DFT results

DFT-PBEsol gives α-NiS (P63/mmc) a mean density of states in a window of roughly ±0.2 eV centred on E$_F$ of 0.645 states/eV per atom and an average Fermi velocity of 3.575 10⁵ m/s. DFT (r2SCAN) predicts that tetragonal barium iron niobate (P4/mmm, #123) (ε = +3.6% along [001], all other strain components zero) (remark: not the ground state) has a mean density of states in a window of roughly ±0.2 eV centred on E$_F$ of 0.164 states/eV per atom, a degree of spin polarisation around E$_F$ of -65.18 %, a maximum spin magnetic moment on a single atom of 3.781 μB, a strain energy E$_s$ of 10.03 meV per atom and an applied uniaxial stress (σ > 0 for tension) of 6.090 GPa. DFT (LDA) predicts that rhombohedral KRbCu$_2$O$_3$ (R-3m, #166) has a mean density of states in a window of roughly ±0.2 eV centred on E$_F$ of 0.497 states/eV per atom. RPBE gives tetragonal BaNiS$_2$ (P4/nmm, #129) (ε = +2% along [110], all other strain components zero) a mean density of states in a window of roughly ±0.2 eV centred on E$_F$ of 0.498 states/eV per atom. DFT-PBEsol gives orthorhombic Au$_3$CuSn$_2$ (Immm, #71) (remark: doubtful: it relaxed to a cell whose proportions differ from the given one's by over 8%) a mean density of states in a window of roughly ±0.2 eV centred on E$_F$ of 0.342 states/eV per atom. DFT-PBE gives orthorhombic TiTaN (Cmmm, #65) (applied [100]–[001] shear of +5.4%) a mean density of states in a window of roughly ±0.2 eV centred on E$_F$ of 0.556 states/eV per atom, a strain energy E$_s$ of 16.34 meV per atom and a σ$_{shear}$ of 7.417 GPa. DFT-PBE gives hexagonal AgInPCl (P-6m2, #187) (at 6 GPa) a mean density of states in a window of roughly ±0.2 eV centred on E$_F$ of 0.462 states/eV per atom and an average Fermi velocity of 5.549 10⁵ m/s. DFT-PBE gives hexagonal LuCo$_3$Ag$_2$ (P6/mmm, #191) a mean density of states in a window of roughly ±0.2 eV centred on E$_F$ of 0.829 states/eV per atom, a degree of spin polarisation around E$_F$ of -52.88 % and a maximum spin magnetic moment on a single atom of 1.542 μB. DFT-PBEsol gives HfNbCN (R3m) (-1.5% uniaxial strain along [0001]) a mean density of states in a window of roughly ±0.2 eV centred on E$_F$ of 0.325 states/eV per atom, an average Fermi velocity of 6.866 10⁵ m/s, a strain energy E$_s$ of 3.039 meV per atom and an applied uniaxial stress (σ > 0 for tension) of -5.769 GPa. DFT (r2SCAN) predicts that orthorhombic NbMoGe$_2$Si$_2$ (F222, #22) (-1.5% uniaxial deformation along [100]) has a mean density of states in a window of roughly ±0.2 eV centred on E$_F$ of 0.411 states/eV per atom, a strain energy E$_s$ of 3.523 meV per atom and an applied uniaxial stress (σ > 0 for tension) of -5.051 GPa. DFT-PBE predicts that trigonal TiCoNiSi$_6$ (P3m1, #156) (at 5 GPa) has a mean density of states in a window of roughly ±0.2 eV centred on E$_F$ of 0.255 states/eV per atom. SCAN gives tetragonal Ti$_2$Ru$_4$RhAl$_3$ (P4mm, #99) (-2.25% (110) biaxial strain) a mean density of states in a window of roughly ±0.2 eV centred on E$_F$ of 0.449 states/eV per atom. DFT (r2SCAN) gives C15 ZrMo2 (Fd-3m) a mean density of states in a window of roughly ±0.2 eV centred on E$_F$ of 0.515 states/eV per atom. DFT (LDA) gives KCu2Se2 (I4/mmm) (at 1.5 GPa) a mean density of states in a window of roughly ±0.2 eV centred on E$_F$ of 0.555 states/eV per atom. DFT (LDA) predicts that rhombohedral Fe$_4$SnSi$_3$ (R3, #146) has a mean density of states in a window of roughly ±0.2 eV centred on E$_F$ of 1.019 states/eV per atom. rSCAN gives Hf2ZrSi2N5 (I4/mmm) a mean density of states in a window of roughly ±0.2 eV centred on E$_F$ of 0.322 states/eV per atom. PBE+D3(BJ) predicts that tetragonal AgGaSn (I4mm, #107) has a mean density of states in a window of roughly ±0.2 eV centred on E$_F$ of 0.414 states/eV per atom. DFT-PBE gives monoclinic Ga$_2$Al$_2$NSb$_3$ (Pm, #6) a mean density of states in a window of roughly ±0.2 eV centred on E$_F$ of 0.208 states/eV per atom. r2SCAN+rVV10 gives MnFeCo3Pd3 (Pmmm) (+4.5% shear strain between [100] and [001]) a mean density of states in a window of roughly ±0.2 eV centred on E$_F$ of 0.638 states/eV per atom, a degree of spin polarisation around E$_F$ of -57.36 % and a maximum spin magnetic moment on a single atom of 3.508 μB. DFT-PBEsol predicts that AuIn2Sn2Sb (R3m) (-1.2% biaxial strain in the (0001) plane) has a mean density of states in a window of roughly ±0.2 eV centred on E$_F$ of 0.404 states/eV per atom and an average in-plane normal stress (+ tensile, − compressive) of -0.815 GPa. DFT (r2SCAN) predicts that rutile niobium dioxide has a mean density of states in a window of roughly ±0.2 eV centred on E$_F$ of 0.466 states/eV per atom, a G$_H$ of 106.1 GPa, an E$_{Hill}$ of 280.1 GPa, a stiffness matrix element C11 of 354.8 GPa, a stiffness matrix element C12 of 263.6 GPa and a stiffness matrix element C13 of 177.7 GPa. Experiment gives NbO2 (tetragonal, I41/a) a shear modulus of 97.19 GPa (296 K, Hill average from single-crystal constants, ultrasonic pulse). DFT-PBEsol gives tetragonal Co2SmGe2 (I4/mmm, tetragonal) (-2.4% (001) biaxial strain, out-of-plane dimension fixed) a mean density of states in a window of roughly ±0.2 eV centred on E$_F$ of 1.907 states/eV per atom, a degree of spin polarisation around E$_F$ of 73.59 %, a maximum spin magnetic moment on a single atom of 5.356 μB, a strain energy E$_s$ of 17.91 meV per atom and an average in-plane normal stress (+ tensile, − compressive) of -7.724 GPa. DFT (LDA) gives trigonal WMoN$_2$ (P3m1, #156) (-0.5% (10-10) biaxial strain) a mean density of states in a window of roughly ±0.2 eV centred on E$_F$ of 0.339 states/eV per atom. BLYP predicts that GaAlNAs (Pmm2) (on the lattice of GaAlNP) has a mean density of states in a window of roughly ±0.2 eV centred on E$_F$ of 0.120 states/eV per atom.